First-principles data

Crystal & System & Theory & Remark & Result \\
\hline
amorphous InGaZnO₄ & O atom (bonded to 2 In, 1 Ga and 1 Zn at 1.86 to 2.29 Å), sample 1, generated by quenching, no defect introduced & r2SCAN with semicore states & such values missed their lab check; a learned potential made the glass & quadrupole coupling C_Q of ¹⁷O -2.15 MHz \\
amorphous InGaO_x (In/Ga = 3/1) & O atom (neighbours Ga at 1.84 Å (which has 4 O), In at 2.10 Å (6 O), In at 2.17 Å (6 O); 2.51 Å from the defect) at an O vacancy (charge 0; the missing O was bonded to 1 In and 2 Ga; nearest metals Ga at 1.5 Å, In at 1.9 Å, Ga at 2.4 Å, Ga at 2.7 Å and Ga at 3.5 Å) & LAK on r2SCAN geometries & such values missed their lab check; a learned potential made the glass & quadrupole coupling C_Q of ¹⁷O 4.58 MHz; field-gradient asymmetry η 0.43 \\
amorphous In-Ga-Zn oxide (In:Ga:Zn = 3:1:1) & O atom (bonded to 1 In, 1 Ga and 1 Zn at 1.92 to 2.16 Å), defect-free, quenched sample 2 & r²SCAN & such values missed their lab check; a learned potential made the glass & quadrupole coupling C_Q of ¹⁷O 3.95 MHz; field-gradient asymmetry η 0.25 \\